Simulation summary

Q: What does r2SCAN shifted to the HSE06 gap give for monoclinic FeZr2S4 in #8?
A: The refractive index extrapolated to infinite wavelength is 3.88, the ion-clamped dielectric constant is 15.1, the refractive index n (λ = 589 nm) is 2.72, the birefringence Δn at long wavelengths is 0.157, the birefringence Δn at 589 nm is 0.638 and the photon energy at which the direct absorption coefficient reaches 1 μm⁻¹ is 0.81 eV.

Task: estimate the r2SCAN+rVV10 shifted to the HSE06 gap result for Rb2Cu2PaSe4 in C2/m.
Answer: refractive index extrapolated to infinite wavelength 2.39, ion-clamped dielectric constant 5.73, refractive index n (λ = 589 nm) 2.57, birefringence Δn at long wavelengths 0.243, birefringence Δn at 589 nm 0.310 and photon energy at which the direct absorption coefficient reaches 1 μm⁻¹ 2.00 eV

Q: What does r2SCAN shifted to the HSE06 gap with spin–orbit coupling give for monoclinic AsTeS3 in #14?
A: The refractive index extrapolated to infinite wavelength is 3.62, the ion-clamped dielectric constant is 13.1, the refractive index n (λ = 589 nm) is 3.75, the birefringence Δn at long wavelengths is 0.541, the birefringence Δn at 589 nm is 1.700 and the photon energy at which the direct absorption coefficient reaches 1 μm⁻¹ is 0.44 eV.

Task: estimate the r2SCAN shifted to the HSE06 gap result for monoclinic GaAl(PO4)2 in #5.
Answer: refractive index extrapolated to infinite wavelength 1.51, ion-clamped dielectric constant 2.27, refractive index n (λ = 589 nm) 1.52, birefringence Δn at long wavelengths 0.010, birefringence Δn at 589 nm 0.010 and V_d 82